[B3LYP-D4/C-PCM with no outer waters] aqueous [La(C6H4O2)(OH)(H2O)4], distorted pentagonal bipyramidal, singlet, ligand bound by 2 phenolic O; ligand, in any protonation state: catecholate: highest harmonic wavenumber = 3871 cm-1
[B3LYP-D4/C-PCM with no outer waters] [Ru(C2H4NO2)2(H2O)2] in water, octahedral, singlet, ligand bound by 2 amine N and 2 carboxyl O; ligand, in any protonation state: glycinate: highest harmonic wavenumber = 3819 cm-1
[B3LYP-D4/C-PCM with no outer waters] aqueous [Au(C3H4N2)2]⁺, linear, singlet, ligand bound by 2 ring N, protonated at ring N ×2; ligand, in any protonation state: imidazole: highest harmonic wavenumber = 3593 cm-1
[B3LYP-D4/C-PCM with no outer waters] [Hf(C2H4NO2)2(OH)4]²⁻ dissolved in water, pentagonal bipyramidal, singlet, ligand bound by 2 amine N and 1 carboxyl O; ligand, in any protonation state: glycinate: highest harmonic wavenumber = 3847 cm-1